{"formula": "Co4MgSi6", "sg": "I-42m, #121", "xc": "r²SCAN", "DOS at the Fermi level [per eV per atom]": 0.18}